| Crystal | Symmetry | System | Theory | Result |
|---|---|---|---|---|
| YZnPO | R-3m | - | optB86b-vdW | calculated VBM–CBM gap 1.2 eV |
| monoclinic Cu2CoCrO4 | C2/m | -2.4% (001) biaxial strain | HISS | magnetization M 0.0 μ_B/atom |
| trigonal Zr2Nb2VN5 | P3m1 | lattice fixed to that of Ta2Nb2VN5 | DFT (r2SCAN) | ⟨d_NN⟩ 2.169 Å; ⟨d_NN⟩ (Zr site, 6-fold coordination) 2.265 Å |
| rhombohedral GaAl2B2Sb5 | R3m | -1% uniaxial deformation along [0001] | r²SCAN0 | average volume per atom 24 Å³ per atom |